When KSbCrO3 (Imm2) is calculated with DFT-PBE (remark: doubtful: it includes the strain energy of another functional's geometry), the formation enthalpy is -1.11 eV atom⁻¹.

We ran DFT-r2SCAN on YAu3 (Pm-3m, no. 221) and found that its density of states within about 0.2 eV of the Fermi energy is 0.463 states/eV per atom and its Fermi-surface average of vF is 7.741 10⁵ m/s.

When phenacite-type Ge3N4 (biaxially strained by -1% in the (0001) plane) is calculated with DFT-PBE, the atomic volume is 12.7 Å³/atom.

We ran DFT-PBEsol on NbZrV2Si4 (Pmm2, no. 25) (under an applied pressure of 4 GPa) and found that its density of states within about 0.2 eV of the Fermi energy is 0.692 states/eV per atom.

We ran DFT-HSE06 on 2H-CuInO2 (P6_3/mmc, no. 194) (biaxially strained by +1.6% in the (11-20) plane) and found that its theoretical smallest valence-to-conduction band gap at the same k-point is 2.270 eV.

We ran DFT-r2SCAN on L12 CoNi3 (Pm-3m, no. 221) and found that its theoretical bandgap energy is 0.00 eV.

When Mg2ZnCl6 (C2/m, no. 12) (biaxially strained by -1% in the (001) plane) is calculated with LDA (VWN), the theoretical smallest valence-to-conduction band gap at the same k-point is 4.600 eV.

We ran DFT-PBE on Ba3ZrNbSnO9 (Amm2, no. 38) and found that its formation enthalpy is -2.75 eV atom⁻¹.